V5Cr4Zn (space group P4/mmm, no. 123), (1 1 0) slab, 6.2 Å thick by DFT-PBEsol → density of electronic states g(E) within roughly 0.2 eV on either side of the Fermi level 1.192 states/eV per atom
CoPt2Ni2Si4 (space group P3m1, no. 156), (11-20) slab, 3.9 Å thick by DFT-r2SCAN → density of electronic states g(E) within roughly 0.2 eV on either side of the Fermi level 0.738 states/eV per atom
NbPtGe (space group P-6m2), (11-20) surface, 12.9 Å film by DFT-r2SCAN (remark: doubtful) → density of electronic states g(E) within roughly 0.2 eV on either side of the Fermi level 0.616 states/eV per atom
CaMgLaAg (space group P4mm, no. 99), (1 1 0) slab, 8.0 Å thick by DFT-PBEsol → density of electronic states g(E) within roughly 0.2 eV on either side of the Fermi level 0.962 states/eV per atom
Ti2Te2P (space group R-3m, no. 166), sheet, 2-layer stack by rev-vdW-DF2 → density of electronic states g(E) within roughly 0.2 eV on either side of the Fermi level 0.473 states/eV per atom
YAl (space group Pm-3m), (110) surface, 5.0 Å film by r2SCAN+rVV10 → density of electronic states g(E) within roughly 0.2 eV on either side of the Fermi level 0.696 states/eV per atom
RuIrCo3 (space group Imm2, no. 44), (0 1 0) slab, 7.1 Å thick by HISS → density of electronic states g(E) within roughly 0.2 eV on either side of the Fermi level 0.305 states/eV per atom, electron spin polarization in an energy window around EF -25.47 %, max. atomic spin moment ms 2.180 μB
Ni8N (space group Fm-3m, no. 225), (1 1 1) slab, 8.2 Å thick by DFT-HSE06 (remark: doubtful: the cells may be in different spin or electronic states, so their differences needn't come from the stated change) → density of electronic states g(E) within roughly 0.2 eV on either side of the Fermi level 0.184 states/eV per atom, electron spin polarization in an energy window around EF -0.78 %
MgPd3P (space group P21/m, no. 11) by HSE12s → density of electronic states g(E) within roughly 0.2 eV on either side of the Fermi level 0.320 states/eV per atom
MoNiSi (space group Pnma, no. 62), (0 0 1) slab, 10.4 Å thick by DFT-r2SCAN → density of electronic states g(E) within roughly 0.2 eV on either side of the Fermi level 0.693 states/eV per atom
alpha-Po, (3 1 1) slab, 11.9 Å thick by HSE12s → density of electronic states g(E) within roughly 0.2 eV on either side of the Fermi level 0.436 states/eV per atom
TiHfTaSe6 (space group Cm, no. 8) by r2SCAN+D3(BJ)+SOC → density of electronic states g(E) within roughly 0.2 eV on either side of the Fermi level 0.397 states/eV per atom
Ta2VFe (space group P4/mmm, no. 123), (1 1 0) slab, 6.5 Å thick by DFT-PBEsol → density of electronic states g(E) within roughly 0.2 eV on either side of the Fermi level 1.333 states/eV per atom, electron spin polarization in an energy window around EF 11.14 %, max. atomic spin moment ms 0.953 μB
ZrNb3CN3 (space group P3m1, no. 156), (11-20) slab, 4.6 Å thick by MS-B86bl → density of electronic states g(E) within roughly 0.2 eV on either side of the Fermi level 0.604 states/eV per atom
Ru3Ir (space group Imm2), (100) surface, 8.1 Å film by DFT-PBEsol → density of electronic states g(E) within roughly 0.2 eV on either side of the Fermi level 1.487 states/eV per atom
Pt2Pd8Bi (space group C2/m, no. 12), (1 0 0) slab, 13.8 Å thick by HSEsol → density of electronic states g(E) within roughly 0.2 eV on either side of the Fermi level 0.636 states/eV per atom
Sc6Ag5Sn (space group Immm), (001) surface, 7.2 Å film by r2SCAN+D3(BJ) → density of electronic states g(E) within roughly 0.2 eV on either side of the Fermi level 0.965 states/eV per atom
Ti3S (space group Cmcm, no. 63), (0 1 0) slab, 9.2 Å thick by WC → density of electronic states g(E) within roughly 0.2 eV on either side of the Fermi level 1.088 states/eV per atom
Hf3Cu4Si2 (space group P-62m, no. 189) by HSE03 → density of electronic states g(E) within roughly 0.2 eV on either side of the Fermi level 0.278 states/eV per atom
Ti3Au5 (space group P4/mmm, no. 123) by AM05 → density of electronic states g(E) within roughly 0.2 eV on either side of the Fermi level 0.920 states/eV per atom, max. atomic spin moment ms 0.279 μB
HfIn2 (space group I41/amd), (001) surface, 6.7 Å film by MS-B86bl → density of electronic states g(E) within roughly 0.2 eV on either side of the Fermi level 0.540 states/eV per atom
Ti5Cu (space group Cmmm, no. 65), (1 0 0) slab, 8.0 Å thick by optB88-vdW → density of electronic states g(E) within roughly 0.2 eV on either side of the Fermi level 1.531 states/eV per atom
Rb2CrCl4 (space group I4/mmm, no. 139), (0 0 1) slab, 7.9 Å thick by TM → density of electronic states g(E) within roughly 0.2 eV on either side of the Fermi level 0.118 states/eV per atom, electron spin polarization in an energy window around EF 100 %, max. atomic spin moment ms 3.712 μB
Rh3Sn4 (space group R-3m, no. 166) by SOGGA → density of electronic states g(E) within roughly 0.2 eV on either side of the Fermi level 0.447 states/eV per atom